Computed values

Formula	Functional	Eckart tunneling factor at the highest transition state (100 °C)	Eckart tunneling factor at the highest transition state (200 °C)	Eckart tunneling factor at the highest transition state (300 °C)	Eckart tunneling factor at the highest transition state (400 °C)
the gas-phase protolysis Ga(CH3)2(OH) + H2O → Ga(CH3)(OH)2 + CH4	ωB97M-V//ωB97X-D3(BJ)	4.4	2.3	1.8	1.5